With PBE, we obtain for lead titanate [R3m, No. 160] a computed VBM–CBM gap of 2.4 eV.